DFT results

Formula; Space group; System; Theory; Remark; Result
tantalum disilicide; P6222; Pd diffusion by exchange with a vacancy, Si-site substitutional–vacancy pair, vacancy also on the Si site; PBEsol on r2SCAN geometries; "not checked against measurements; activation energies built on it missed their lab check"; "energy barrier for migration parallel to [001] 0.72 eV; upper bound on the migration barrier for three-dimensional diffusion 1.14 eV; highest transition-state energy among the impurity hops, referenced to the ground-state impurity–vacancy complex 0.69 eV"
diffusion of the O interstitial or interstitialcy along the Σ17 (410)[001] symmetric tilt grain boundary in rock-salt TiN; -; -; RPBE; not checked against measurements; "barrier height for diffusive migration along [001] 1.07 eV; barrier height for diffusive migration along [1-40] 4.16 eV; migration barrier along the easiest direction, referenced to bulk 0.19 eV; migration barrier in the easiest direction minus the bulk's, plus the segregation energy -5.43 eV"
RuSi; Pm-3m; Fe migration by the vacancy mechanism, on Ru's site, paired with a vacancy of Ru; RPBE on r2SCAN geometries; "not checked against measurements; an upper bound; activation energies built on it missed their lab check"; "Em (3D) 3.56 eV; highest transition-state energy among the impurity hops, referenced to the ground-state impurity–vacancy complex 2.97 eV"
Au; Fm-3m; Mo migration by the vacancy mechanism, path: the lowest for long-range travel, on Au's site, paired with a vacancy of Au; DFT-PBEsol; -; diffusion barrier 1.56 eV
vanadium nitride; P-6m2; La diffusion by exchange with a vacancy, V-site substitutional–vacancy pair, vacancy also on the V site; RPBE on r2SCAN geometries; "not checked against measurements; a structure wasn't relaxed in its final electronic state; activation energies built on it missed their lab check"; "Em in the (001) plane 3.38 eV; upper bound on the migration barrier for three-dimensional diffusion 3.58 eV; highest transition-state energy among the impurity hops, referenced to the ground-state impurity–vacancy complex 0.98 eV"
zirconium disilicide; Cmcm; Ga hopping between interstitial positions, lattice parameters ordered b > a > c; optB86b-vdW on r2SCAN geometries; not checked against measurements; "energy barrier for migration parallel to [100] 0.96 eV; Em in the (010) plane 0.98 eV; upper bound on the migration barrier for three-dimensional diffusion 3.42 eV; formation energy of the highest transition state for Ga migration, referenced to bulk Ga 3.88 eV"
N3 Ta4; I4/mmm; Pt hopping between interstitial positions, rock-salt (B1) derivative with ordered vacancies; optB86b-vdW on r2SCAN geometries; "not checked against measurements; a lower path may be missing"; "Em in the (001) plane 4.12 eV; upper bound on the migration barrier for three-dimensional diffusion 4.51 eV; formation energy of the highest transition state for Pt migration, referenced to bulk Pt 8.52 eV"
molybdenum disilicide; I4/mmm; Be diffusion by exchange with a vacancy, Si-site substitutional–vacancy pair, vacancy also on the Si site; RPBE on r2SCAN geometries; "not checked against measurements; activation energies built on it missed their lab check"; "Em in the (001) plane 0.51 eV; upper bound on the migration barrier for three-dimensional diffusion 1.48 eV; highest transition-state energy among the impurity hops, referenced to the ground-state impurity–vacancy complex 0.51 eV"